{"formula": "BaYAgTe₃", "sg": "Cmcm", "xc": "SCAN", "remark": "doubtful: it includes the strain energy of another functional's geometry", "formation energy [eV per atom]": -1.4}
{"formula": "tetragonal MnRh₂Sb", "xc": "DFT-PBEsol", "formation energy [eV per atom]": -0.3}